Computed values

| compound | system | method | remark | quadrupole coupling constant e²qQ/h of ⁹⁵Mo [MHz] | nuclear quadrupole coupling asymmetry η |
|---|---|---|---|---|---|
| monoclinic HfO2 | interstitial Mo atom, charge +2, spin 1, about Ci symmetry, nucleus: Mo with 6 O at 2.05 to 2.37 Å and 2 Hf at 2.56 Å, part of the defect and with the most spin | HSE06 | not checked against measurements; the ground state is unsure | -12.7 | 0.17 |